First-principles data

bare W(110), HfI4 adsorbed on a full inhibitor layer of aniline (bound by aniline → C6H6N* + ½ H2; 2.0 per nm²), 1.48 nm² cell
functional: r2SCAN+rVV10
remark: the inhibitors move aside, over an unknown barrier
shortest distance from the molecule's Hf to the surface's W: 3.01 Å
shortest distance from the molecule's I to the surface's W: 2.75 Å
shortest distance from the molecule's Hf to an inhibitor's N: 2.16 Å
height of the precursor's Hf above the undisturbed layer's top heavy atom: 0.2 Å
net Bader charge of the adsorbed molecule: -0.26 e